Computed values

Task: estimate the r2SCAN+rVV10 result for a surface Ge atom (bonded to 3 Ge, and to Ga of the adsorbate; 0.2 Å below the adsorbate-free surface's top heavy atom) beside intact adsorbed GaMe3 on clean (100) surface of germanium with p(2×2) ordering of buckled dimers (coverage = 0.78/nm2) (remark: at best metastable, as a reacted form is lower).
Answer: minimum bond distance r_min(Ge–Ge) 2.49 Å, largest bonded Ge–Ge distance 2.50 Å and surface–adsorbate Ge–Ga bond length 2.67 Å